DFT results

| Compound | Symmetry | Case | Functional | Remark | Result |
|---|---|---|---|---|---|
| the reaction SiH3CH3* → CH3* + SiH3* on Si-terminated PtSi(011) (axes b < a < c) precovered with 3.8 CH3 per nm² | - | 1.58 nm² cell | harmonic transition-state theory on rev-vdW-DF2 | this method missed its lab check on clean surfaces' barriers | log10 of the forward rate constant in s⁻¹ at 200 °C -2.2; log10 of the forward rate constant in s⁻¹ at 300 °C 0.2; log10 of the forward rate constant in s⁻¹ at 400 °C 1.8; log10 of the reverse rate coefficient in s⁻¹ per surface site at 300 °C, for unit coverages of the reacting species -10.0; log10 of the reactive sticking coefficient at 300 °C, neglecting site blocking by the layer -12.1 |
| surface reaction CH3OH_ads → CH3_ads + OH_ads on Mo(321) with a Br precoverage of 6.3 × 10¹⁴ atoms/cm² | - | slab area 1.11 × 10⁻¹⁴ cm² per cell | harmonic transition-state theory on RPBE//rev-vdW-DF2 | a structure isn't fully relaxed; the layer rearranges into a higher form than its reference, and a lower one may exist; a lower path, on which other bonds change too, may exist | log10 of the forward rate constant in s⁻¹ at 200 °C 6.7; log10 of the forward rate constant in s⁻¹ at 300 °C 8.2; log10 of the forward rate constant in s⁻¹ at 400 °C 9.3; log10 of the reverse rate coefficient in s⁻¹ per surface site at 300 °C, for unit coverages of the reacting species -3.4 |
| pre-reactive complex of the abstraction Nb(CH3)3Cl2 + NH2 → Nb(CH2)(CH3)2Cl2 + NH3 in the gas phase | - | doublet state | ωB97X-D3(BJ) | - | carbon–hydrogen distance for the bond that the reaction cleaves 1.10 Å; Mayer bond order of the C–H bond broken in the reaction 0.94; nitrogen–hydrogen distance for the bond that the reaction forms 2.66 Å; Mayer bond index of the N-H bond that the reaction creates 0.00 |
| amorphous In-Ga-Zn-O (In:Ga:Zn = 2:1:1) | - | O atom (bonded to 2 In and 1 Ga at 1.86 to 2.19 Å), quenched sample no. 8, free of defects | r²SCAN with semicore states | such values missed their lab check; a learned potential made the glass | ¹⁷O QCC (C_Q) 3.60 MHz |
| 4H-silicon carbide | P63mc, no. 186 | Si-on-C antisite defect next to a vanadium dopant on a Si site, 4H polytype, charge +2, spin 1/2, on the hexagonal site of C and the hexagonal site of Si, about Cs symmetry, nucleus: Si with 4 C at 1.86 to 1.93 Å and 1 V at 2.64 Å, 2.64 Å from the atom with the most spin | PBEsol on HSE06 geometries | the isotropic part lacks core polarization | ²⁹Si isotropic hyperfine coupling constant -9.02 MHz; axial spin-dipolar term b of the ²⁹Si A-tensor (A∥ = a_iso + 2b) 0.26 MHz |
| amorphous In-Zn-O with In:Zn = 2:1 | - | O atom (bonded to 3 In; to 3 In and 1 Zn without the defect; 3.40 Å from the defect) at interstitial H (charge +1; as a hydroxyl; nearest metals In at 2.6 Å, Zn at 2.6 Å, In at 2.7 Å, In at 2.7 Å and In at 3.0 Å) | r2SCAN | such values missed their lab check; a learned potential made the glass; includes a lasting rearrangement of the glass | ¹⁷O QCC (C_Q) 3.06 MHz; quadrupolar asymmetry 0.51 |
| Ti(CH3)Cl3(ads) → Ti(CH3)Cl2(ads) + Cl(ads) on TiSi2(111) (C54 phase, Si termination, I precoverage 5.9 nm⁻²) | - | slab area 1.36 × 10⁻¹⁴ cm² per cell | r²SCAN+rVV10//rev-vdW-DF2 | the same calculation in rev-vdW-DF2 missed its lab check on clean surfaces' barriers; an adsorbed state may be short-lived; the layer has a lower arrangement that the search missed | forward barrier E_a,fwd, referenced to the adsorbed reactant 0.35 eV |
| aqueous conversion of [Sn(H3SiO4)(OH)(H2O)2] (seesaw, singlet, ligand bound by 1 O, protonated at O ×3) to [Sn(H3SiO4)(OH)(H2O)] (trigonal pyramidal, singlet, ligand bound by 1 O, protonated at O ×3) | - | balanced by liquid water; ligand, in any protonation state: silicate | LC-ωPBE-D3(BJ)/SMD//B3LYP-D4 with no outer waters | not checked against measurements | standard Gibbs free energy change at 25 °C -11.7 kJ mol⁻¹ |